Formula; System; Theory; Remark; Result
Al0.25Ga0.75N coherently grown on (0001)-oriented GaN; "Ga atom (bonded to 3 N at 1.88 to 1.89 Å and 1 F at 2.19 Å; bonded to the added F; 0.9 Å into the GaN from the interface at the Ga face (0001) of GaN) at an N vacancy with added F (charge +2; 1.6 Å into the GaN from the interface at the Ga face (0001) of GaN) in a stack"; HSE06 ΔSCF; "atoms' shifts narrowly missed their lab check; one small model of the interface; the alloy is an ordered stand-in"; core-level Ga 2p binding-energy shift (relative to the same atom without the defect) 1.60 eV
a-InGaO (In:Ga = 2:1); "Ga atom (neighbours O at 1.87, 1.88, 1.89 and 1.89 Å; nearest metal In at 2.90 Å; 2.15 Å from the defect) at an O vacancy (charge +2; the missing O was bonded to 1 In and 2 Ga; nearest metals Ga at 2.1 Å, Ga at 2.2 Å, In at 2.3 Å, Ga at 3.2 Å and In at 3.5 Å)"; HSE06 ΔSCF on r2SCAN geometries; "not checked against measurements; a learned potential made the glass; without the cell's charged background, about 0.2 eV higher per unit of positive charge"; core-level Ga 2p binding-energy shift (relative to its element's mean in the defect-free film) 0.21 eV
a-GaZnO (Ga:Zn = 1:2); "Ga atom (with a share of the trapped electrons; neighbours O at 1.89, 1.96 and 1.97 Å; nearest metal Zn at 2.41 Å; 5.71 Å from the defect) at interstitial H (charge -1; as a hydroxyl; nearest metals Zn at 2.2 Å, Zn at 2.4 Å, Zn at 2.4 Å, Zn at 2.5 Å and Zn at 2.6 Å)"; r2SCAN ΔSCF; "not checked against measurements; a learned potential made the glass; metals trap two of the electrons, and in HSE06 such forms are almost never as stable as charge +1; includes a lasting rearrangement of the glass; without the cell's charged background, about 0.2 eV higher per unit of positive charge"; core-level Ga 2p binding-energy shift (relative to its element's mean in the defect-free film) -0.43 eV
a-InGaO (In:Ga = 1:5); "Ga atom (neighbours O at 1.87, 1.88, 1.89 and 2.05 Å; H at 1.74 Å; nearest metal In at 3.02 Å; 1.74 Å from the defect) at an O vacancy holding two H (charge 0; as two H on metals; the missing O was bonded to 1 In and 2 Ga; nearest metals Ga at 2.0 Å, In at 2.0 Å, Ga at 2.4 Å, Ga at 3.0 Å and Ga at 3.2 Å)"; LAK ΔSCF on r2SCAN geometries; "not checked against measurements; a learned potential made the glass"; core-level Ga 2p binding-energy shift (relative to its element's mean in the defect-free film) -0.19 eV